Calculated properties

brownmillerite Ba$_{2}$In$_{2}$O$_{5}$
functional: AMSET without the carriers' screening of phonons (r²SCAN's bands fitted to HSE06's, with spin-orbit coupling)
POP share of the total hole scattering rate at 900 K (pure crystal): 98 %
AMSET peak σS² along the most favorable axis divided by σS² along the least favorable axis at equal p-type doping and 900 K: 770.1
peak thermoelectric power factor (PF) for holes along the most favorable axis calculated with AMSET at 900 K: 4.2 μW/(cm K²)
hole conductivity σ$_{p}$ from AMSET (10¹⁹ holes/cm³, 900 K): 5 S/cm
hole mobility at p = 10¹⁹ cm⁻³ and 900 K (AMSET): 3 cm²/(V s)

Sc$_{4}$C$_{3}$ (scandium carbide) (I$\bar{4}$3d, no. 220), wavelength: 850, thickness: 800, diameter: 10, bias: 2.8, gap: HSE06, bands: hse06, electron mobility: 120
functional: a device simulation on DFT inputs
remark: with an input set by hand
electron drift mobility in the photodiode: 120.0 cm²/(V s)